Simulation summary

As-doped In2O3 (Ia-3, 9.5×10²⁰ cm⁻³, 3.12% of In sites substituted), periodic supercell, dopant charge state q = 0, site next to 6 O, undoped r2SCAN cell parameters, site point group 1, SOC not included by LAK on r²SCAN geometries (remark: not checked against measurements; another form is close in energy, and other methods may prefer it) → calculated Ē_IB − E_VBM of the lowest in-gap impurity band 0.07 eV, calculated onset of the lowest impurity band in the gap relative to E_VBM 0.06 eV, calculated maximum energy of the lowest defect band in the gap above the valence band edge 0.090 eV, filling of the lowest impurity band in the gap 100 %, As weight of the lowest impurity band in the band gap 0.0 %, localization on the atoms neighbouring As of the lowest in-gap impurity band 29 %